First-principles data

1. PtFe$_{5}$Ti$_{6}$ [Cmmm]: DFT-r2SCAN minimum Ti–Fe interatomic distance 2.56 Å, minimum Ti–Pt interatomic distance 2.66 Å
2. AlCaKTe$_{3}$ [Cmcm]: r2SCAN+rVV10 minimum Al–Te interatomic distance 2.58 Å, minimum Ca–Te interatomic distance 3.15 Å, minimum K–Te interatomic distance 3.57 Å
3. Mg2Pd3Au [Cmmm]: DFT-r2SCAN minimum Mg–Pd interatomic distance 2.71 Å, minimum Pd–Au interatomic distance 2.77 Å
4. OsPuH$_{5}$ [Cmcm]: DFT-r2SCAN minimum Os–H interatomic distance 1.70 Å, minimum Pu–H interatomic distance 2.34 Å
5. Tc$_{2}$Er [P6$_{3}$/mmc]: DFT-r2SCAN smallest technetium–technetium separation d$_{min}$ 2.58 Å, minimum Er–Tc interatomic distance 3.12 Å
6. Cs4PbO4 [P21/c]: r2SCAN+rVV10 minimum Pb–O interatomic distance 2.08 Å, minimum Cs–O interatomic distance 2.79 Å
7. MnLi$_{2}$Cl$_{5}$ [Cm]: r2SCAN+U minimum Mn–Cl interatomic distance 2.28 Å, minimum Li–Cl interatomic distance 2.42 Å
8. RuNiF$_{5}$ [C2/c]: r2SCAN+U minimum Ni–F interatomic distance 1.93 Å, minimum Ru–F interatomic distance 1.97 Å
9. GaInFr$_{2}$I$_{6}$ [Fm$\bar{3}$m]: r2SCAN+rVV10 minimum In–I interatomic distance 2.93 Å, minimum Ga–I interatomic distance 3.04 Å, minimum Fr–I interatomic distance 4.23 Å
10. C$_{11}$H$_{21}$O$_{2}$P [P$\bar{1}$]: r2SCAN+rVV10 minimum H–O interatomic distance 1.00 Å, minimum C–H interatomic distance 1.09 Å, minimum C–O interatomic distance 1.33 Å, smallest carbon–carbon separation d$_{min}$ 1.37 Å, minimum H–P interatomic distance 1.42 Å, minimum P–O interatomic distance 1.50 Å
11. langbeinite-type W$_{3}$Mg$_{2}$Cs$_{2}$O$_{12}$: DFT-r2SCAN minimum W–O interatomic distance 1.77 Å, minimum Mg–O interatomic distance 2.07 Å, minimum Cs–O interatomic distance 3.14 Å
12. In$_{2}$MgBa$_{4}$ [R$\bar{3}$m]: DFT-r2SCAN minimum Ba–In interatomic distance 3.64 Å, minimum Ba–Mg interatomic distance 3.72 Å
13. HfY$_{2}$Rb$_{2}$Se$_{6}$ [C2/m]: r2SCAN+rVV10 minimum Hf–Se interatomic distance 2.70 Å, minimum Y–Se interatomic distance 2.85 Å, minimum Rb–Se interatomic distance 3.39 Å
14. SnP4O12 [C2/c]: DFT-r2SCAN minimum P–O interatomic distance 1.44 Å, minimum Sn–O interatomic distance 2.02 Å
15. Au$_{2}$Pd$_{3}$Ba$_{3}$ [Cmcm]: DFT-r2SCAN smallest palladium–palladium separation d$_{min}$ 2.63 Å, minimum Pd–Au interatomic distance 2.72 Å, minimum Ba–Pd interatomic distance 3.26 Å, minimum Ba–Au interatomic distance 3.37 Å
16. Au$_{2}$PtBa$_{6}$P [R3]: DFT-r2SCAN minimum Ba–P interatomic distance 3.17 Å, minimum Ba–Pt interatomic distance 3.18 Å, minimum Ba–Au interatomic distance 3.28 Å